We ran r2SCAN on CsCu3CdF12 (R-3m) and found that its total magnetic moment per atom is 0.00 μB/atom. When hexagonal SnPt is calculated with rev-vdW-DF2, the total magnetic moment per atom is 0.00 μB/atom. When AlB6 (Pm-3m) is calculated with PBE, the total magnetic moment per atom is 0.00 μB/atom. When Mn2PN3 (Cmc21) is calculated with r2SCAN, the total magnetic moment per atom is 0.00 μB/atom.